Simulation summary

## alpha-Mg, (10-11) single crystal, in-plane transport perpendicular to [-12-10], fully diffuse surface scattering (p = 0)
r2SCAN + a Boltzmann size-effect model results
remark: not checked against measurements
resistivity of a 5 nm wide square wire at 295 K: 22.5 μΩ cm
resistivity of a 10 nm wide square wire at 295 K: 13.2 μΩ cm
resistivity of a 20 nm wide square wire at 295 K: 8.43 μΩ cm

## Heusler AlHfCu2 in No. 225, single-crystalline, specularity parameter p = 0, average over crystal orientations
r2SCAN + a Boltzmann size-effect model results
remark: not checked against measurements; its bulk resistivity comes from a calculation that missed its lab check
resistivity of a 5 nm wide square wire at 295 K: 36.5 μΩ cm
resistivity of a 10 nm wide square wire at 295 K: 24.3 μΩ cm
resistivity of a 20 nm wide square wire at 295 K: 18.3 μΩ cm
resistivity of a 50 nm wide square wire at 295 K: 14.9 μΩ cm

## NiAs-type BiPt in No. 194, (0001) single crystal, in-plane transport perpendicular to [11-20], fully diffuse surface scattering (p = 0)
r2SCAN + a Boltzmann size-effect model results
remark: not checked against measurements; its bulk resistivity comes from a calculation that missed its lab check
resistivity of a 5 nm wide square wire at 295 K: 28.4 μΩ cm
resistivity of a 10 nm wide square wire at 295 K: 19.4 μΩ cm
resistivity of a 20 nm wide square wire at 295 K: 14.8 μΩ cm

## Pt2MgCa2 in No. 71, (100) single crystal, in-plane transport perpendicular to [010], fully diffuse surface scattering (p = 0)
r2SCAN + a Boltzmann size-effect model results
remark: not checked against measurements; its bulk resistivity comes from a calculation that missed its lab check
resistivity of a 5 nm wide square wire at 295 K: 40.7 μΩ cm
resistivity of a 10 nm wide square wire at 295 K: 26.6 μΩ cm
resistivity of a 20 nm wide square wire at 295 K: 19.3 μΩ cm

## In3Ni2 in No. 164, single-crystalline, specularity parameter p = 0, average over crystal orientations
r2SCAN + a Boltzmann size-effect model results
remark: not checked against measurements; its bulk resistivity comes from a calculation that missed its lab check
resistivity of a 5 nm wide square wire at 295 K: 38.0 μΩ cm
resistivity of a 10 nm wide square wire at 295 K: 22.8 μΩ cm
resistivity of a 20 nm wide square wire at 295 K: 15.0 μΩ cm
resistivity of a 50 nm wide square wire at 295 K: 10.2 μΩ cm

## A15 Mo3Ge, (110)-oriented single crystal, current direction [001], completely diffuse boundary scattering at the surfaces
r2SCAN + a Boltzmann size-effect model results
remark: not checked against measurements; its bulk resistivity comes from a calculation that missed its lab check
resistivity of a 5 nm wide square wire at 295 K: 34.6 μΩ cm
resistivity of a 10 nm wide square wire at 295 K: 24.5 μΩ cm
resistivity of a 20 nm wide square wire at 295 K: 19.5 μΩ cm

## rock-salt TaC, single-crystalline, specularity parameter p = 0, average over crystal orientations
RPBE + a Boltzmann size-effect model results
remark: not checked against measurements; its bulk resistivity comes from a calculation that missed its lab check; the phonons aren't converged
resistivity of a 5 nm wide square wire at 295 K: 32.3 μΩ cm
resistivity of a 10 nm wide square wire at 295 K: 24.9 μΩ cm
resistivity of a 20 nm wide square wire at 295 K: 21.4 μΩ cm
resistivity of a 50 nm wide square wire at 295 K: 19.5 μΩ cm

## Ni2ZrSi2 in No. 139, (001)-oriented single crystal, current direction [100], completely diffuse boundary scattering at the surfaces
r2SCAN + a Boltzmann size-effect model results
remark: not checked against measurements; its bulk resistivity comes from a calculation that missed its lab check
resistivity of a 5 nm wide square wire at 295 K: 44.5 μΩ cm
resistivity of a 10 nm wide square wire at 295 K: 29.6 μΩ cm
resistivity of a 20 nm wide square wire at 295 K: 22.3 μΩ cm

## L12 MgAg3 in Pm-3m, (111) top surface, current in that plane and perpendicular to [10-1], single crystal with fully diffuse surfaces
r2SCAN + a Boltzmann size-effect model results
remark: not checked against measurements; its bulk resistivity comes from a calculation that missed its lab check
resistivity of a 5 nm wide square wire at 295 K: 21.6 μΩ cm
resistivity of a 10 nm wide square wire at 295 K: 12.2 μΩ cm
resistivity of a 20 nm wide square wire at 295 K: 7.48 μΩ cm

## AlB2-type MgB2 in P6/mmm, averaged over orientations, single crystal with fully diffuse surfaces
PBEsol + a Boltzmann size-effect model results
remark: not checked against measurements; its bulk resistivity comes from a calculation that missed its lab check; the phonons aren't converged
resistivity of a 5 nm wide square wire at 295 K: 23.9 μΩ cm
resistivity of a 10 nm wide square wire at 295 K: 14.9 μΩ cm
resistivity of a 20 nm wide square wire at 295 K: 10.2 μΩ cm
resistivity of a 50 nm wide square wire at 295 K: 7.39 μΩ cm

## Be2Ta3 in No. 127, (101)-oriented single crystal, current direction [010], completely diffuse boundary scattering at the surfaces
r2SCAN + a Boltzmann size-effect model results
remark: not checked against measurements; its bulk resistivity comes from a calculation that missed its lab check; the phonons aren't converged
resistivity of a 5 nm wide square wire at 295 K: 65.4 μΩ cm
resistivity of a 10 nm wide square wire at 295 K: 51.2 μΩ cm
resistivity of a 20 nm wide square wire at 295 K: 44.4 μΩ cm

## Heusler SnCuRh2, single-crystalline, specularity parameter p = 0, average over crystal orientations
r2SCAN + a Boltzmann size-effect model results
remark: not checked against measurements; its bulk resistivity comes from a calculation that missed its lab check
resistivity of a 5 nm wide square wire at 295 K: 31.3 μΩ cm
resistivity of a 10 nm wide square wire at 295 K: 18.3 μΩ cm
resistivity of a 20 nm wide square wire at 295 K: 11.6 μΩ cm
resistivity of a 50 nm wide square wire at 295 K: 7.35 μΩ cm

## Al3Ni5 in No. 65, top surface (100), transport within that plane at right angles to [001], monocrystalline, completely diffuse boundary scattering, cell chosen with a < b
r2SCAN + a Boltzmann size-effect model results
remark: not checked against measurements; its bulk resistivity comes from a calculation that missed its lab check
resistivity of a 5 nm wide square wire at 295 K: 63.1 μΩ cm
resistivity of a 10 nm wide square wire at 295 K: 40.4 μΩ cm
resistivity of a 20 nm wide square wire at 295 K: 29.0 μΩ cm

## rock-salt LuS in No. 225, (001)-oriented single crystal, current direction [110], completely diffuse boundary scattering at the surfaces
r2SCAN + a Boltzmann size-effect model results
remark: not checked against measurements; its bulk resistivity comes from a calculation that missed its lab check; the phonons aren't converged
resistivity of a 5 nm wide square wire at 295 K: 44.7 μΩ cm
resistivity of a 10 nm wide square wire at 295 K: 34.8 μΩ cm
resistivity of a 20 nm wide square wire at 295 K: 30.2 μΩ cm

## Heusler InNi2Mg, (111)-oriented single crystal, current direction [10-1], completely diffuse boundary scattering at the surfaces
r2SCAN + a Boltzmann size-effect model results
remark: not checked against measurements; its bulk resistivity comes from a calculation that missed its lab check
resistivity of a 5 nm wide square wire at 295 K: 24.0 μΩ cm
resistivity of a 10 nm wide square wire at 295 K: 15.3 μΩ cm
resistivity of a 20 nm wide square wire at 295 K: 10.8 μΩ cm

## PbHf2C MAX phase, single-crystalline, specularity parameter p = 0, average over crystal orientations
RPBE + a Boltzmann size-effect model results
remark: not checked against measurements; its bulk resistivity comes from a calculation that missed its lab check
resistivity of a 5 nm wide square wire at 295 K: 77.9 μΩ cm
resistivity of a 10 nm wide square wire at 295 K: 52.6 μΩ cm
resistivity of a 20 nm wide square wire at 295 K: 39.9 μΩ cm
resistivity of a 50 nm wide square wire at 295 K: 32.7 μΩ cm

## antifluorite Ir2P, single-crystalline, specularity parameter p = 0, average over crystal orientations
PBEsol + a Boltzmann size-effect model results
remark: not checked against measurements; its bulk resistivity comes from a calculation that missed its lab check; the lattice has imaginary phonons at 295 K in one or more functionals
resistivity of a 5 nm wide square wire at 295 K: 22.2 μΩ cm
resistivity of a 10 nm wide square wire at 295 K: 13.2 μΩ cm
resistivity of a 20 nm wide square wire at 295 K: 8.62 μΩ cm
resistivity of a 50 nm wide square wire at 295 K: 5.85 μΩ cm

## InPtLi2 in No. 216, (111)-oriented single crystal, current direction [10-1], completely diffuse boundary scattering at the surfaces
r2SCAN + a Boltzmann size-effect model results
remark: not checked against measurements; its bulk resistivity comes from a calculation that missed its lab check
resistivity of a 5 nm wide square wire at 295 K: 27.4 μΩ cm
resistivity of a 10 nm wide square wire at 295 K: 17.9 μΩ cm
resistivity of a 20 nm wide square wire at 295 K: 13.2 μΩ cm

## Ni2LuGe2 in No. 139, (101)-oriented single crystal, current direction [010], completely diffuse boundary scattering at the surfaces
r2SCAN + a Boltzmann size-effect model results
remark: not checked against measurements; its bulk resistivity comes from a calculation that missed its lab check
resistivity of a 5 nm wide square wire at 295 K: 59.4 μΩ cm
resistivity of a 10 nm wide square wire at 295 K: 44.9 μΩ cm
resistivity of a 20 nm wide square wire at 295 K: 37.4 μΩ cm

## δ-Ni3Sb, top surface (010), transport within that plane at right angles to [100], monocrystalline, completely diffuse boundary scattering, cell chosen with a < b
r2SCAN + a Boltzmann size-effect model results
remark: not checked against measurements; its bulk resistivity comes from a calculation that missed its lab check
resistivity of a 5 nm wide square wire at 295 K: 29.4 μΩ cm
resistivity of a 10 nm wide square wire at 295 K: 20.1 μΩ cm
resistivity of a 20 nm wide square wire at 295 K: 15.6 μΩ cm

## hexagonal close-packed Re, (11-20)-oriented single crystal, current direction [0001], completely diffuse boundary scattering at the surfaces
PBEsol + a Boltzmann size-effect model results
remark: not checked against measurements; the lattice has imaginary phonons at 295 K in one or more functionals
resistivity of a 5 nm wide square wire at 295 K: 18.0 μΩ cm
resistivity of a 10 nm wide square wire at 295 K: 13.8 μΩ cm
resistivity of a 20 nm wide square wire at 295 K: 11.6 μΩ cm

## Ag in No. 225, single-crystalline, specularity parameter p = 0, average over crystal orientations
r2SCAN + spin-orbit coupling + a Boltzmann size-effect model results
remark: not checked against measurements
resistivity of a 5 nm wide square wire at 295 K: 18.4 μΩ cm
resistivity of a 10 nm wide square wire at 295 K: 10.1 μΩ cm
resistivity of a 20 nm wide square wire at 295 K: 5.95 μΩ cm
resistivity of a 50 nm wide square wire at 295 K: 3.38 μΩ cm

## Cr3Si-type Mo3Si, (111) single crystal, in-plane transport perpendicular to [10-1], fully diffuse surface scattering (p = 0)
r2SCAN + a Boltzmann size-effect model results
remark: not checked against measurements; its bulk resistivity comes from a calculation that missed its lab check
resistivity of a 5 nm wide square wire at 295 K: 30.9 μΩ cm
resistivity of a 10 nm wide square wire at 295 K: 21.7 μΩ cm
resistivity of a 20 nm wide square wire at 295 K: 17.1 μΩ cm

## Mo2Hf in No. 227, (001) single crystal, in-plane transport perpendicular to [110], fully diffuse surface scattering (p = 0)
r2SCAN + a Boltzmann size-effect model results
remark: not checked against measurements; its bulk resistivity comes from a calculation that missed its lab check
resistivity of a 5 nm wide square wire at 295 K: 32.4 μΩ cm
resistivity of a 10 nm wide square wire at 295 K: 22.5 μΩ cm
resistivity of a 20 nm wide square wire at 295 K: 17.2 μΩ cm

## Ru2B3 in No. 194, (10-10) single crystal, in-plane transport perpendicular to [-12-10], fully diffuse surface scattering (p = 0)
r2SCAN + a Boltzmann size-effect model results
remark: not checked against measurements; its bulk resistivity comes from a calculation that missed its lab check
resistivity of a 5 nm wide square wire at 295 K: 21.1 μΩ cm
resistivity of a 10 nm wide square wire at 295 K: 15.2 μΩ cm
resistivity of a 20 nm wide square wire at 295 K: 11.9 μΩ cm

## SnAuCu in No. 139, single-crystalline, specularity parameter p = 0, average over crystal orientations
PBEsol + a Boltzmann size-effect model results
remark: not checked against measurements; its bulk resistivity comes from a calculation that missed its lab check
resistivity of a 5 nm wide square wire at 295 K: 34.1 μΩ cm
resistivity of a 10 nm wide square wire at 295 K: 22.2 μΩ cm
resistivity of a 20 nm wide square wire at 295 K: 16.3 μΩ cm
resistivity of a 50 nm wide square wire at 295 K: 12.8 μΩ cm

## Al5Ni2Zr in No. 139, single-crystalline, specularity parameter p = 0, average over crystal orientations
RPBE + a Boltzmann size-effect model results
remark: not checked against measurements; its bulk resistivity comes from a calculation that missed its lab check
resistivity of a 5 nm wide square wire at 295 K: 63.1 μΩ cm
resistivity of a 10 nm wide square wire at 295 K: 40.4 μΩ cm
resistivity of a 20 nm wide square wire at 295 K: 28.8 μΩ cm
resistivity of a 50 nm wide square wire at 295 K: 22.0 μΩ cm

## CaZn2Al2 in I4/mmm, (111) top surface, current along [1-10], single crystal with fully diffuse surfaces
r2SCAN + a Boltzmann size-effect model results
remark: not checked against measurements; its bulk resistivity comes from a calculation that missed its lab check
resistivity of a 5 nm wide square wire at 295 K: 26.2 μΩ cm
resistivity of a 10 nm wide square wire at 295 K: 16.9 μΩ cm
resistivity of a 20 nm wide square wire at 295 K: 12.2 μΩ cm

## CrB-type ZrSi, (110) single crystal, in-plane transport perpendicular to [001], fully diffuse surface scattering (p = 0)
r2SCAN + a Boltzmann size-effect model results
remark: not checked against measurements; its bulk resistivity comes from a calculation that missed its lab check
resistivity of a 5 nm wide square wire at 295 K: 55.8 μΩ cm
resistivity of a 10 nm wide square wire at 295 K: 35.1 μΩ cm
resistivity of a 20 nm wide square wire at 295 K: 24.4 μΩ cm

## CrB-type TaB, single-crystalline, specularity parameter p = 0, average over crystal orientations
RPBE + a Boltzmann size-effect model results
remark: not checked against measurements; its bulk resistivity comes from a calculation that missed its lab check
resistivity of a 5 nm wide square wire at 295 K: 39.7 μΩ cm
resistivity of a 10 nm wide square wire at 295 K: 24.8 μΩ cm
resistivity of a 20 nm wide square wire at 295 K: 17.1 μΩ cm
resistivity of a 50 nm wide square wire at 295 K: 12.5 μΩ cm

## Co2CaSi2 in No. 139, (001) single crystal, in-plane transport perpendicular to [100], fully diffuse surface scattering (p = 0)
r2SCAN + a Boltzmann size-effect model results
remark: not checked against measurements; its bulk resistivity comes from a calculation that missed its lab check
resistivity of a 5 nm wide square wire at 295 K: 59.2 μΩ cm
resistivity of a 10 nm wide square wire at 295 K: 36.2 μΩ cm
resistivity of a 20 nm wide square wire at 295 K: 24.6 μΩ cm

## Rh2Si in No. 62, single-crystalline, specularity parameter p = 0, average over crystal orientations
r2SCAN + spin-orbit coupling + a Boltzmann size-effect model results
remark: not checked against measurements; its bulk resistivity comes from a calculation that missed its lab check
resistivity of a 5 nm wide square wire at 295 K: 93.4 μΩ cm
resistivity of a 10 nm wide square wire at 295 K: 77.5 μΩ cm
resistivity of a 20 nm wide square wire at 295 K: 69.8 μΩ cm
resistivity of a 50 nm wide square wire at 295 K: 65.4 μΩ cm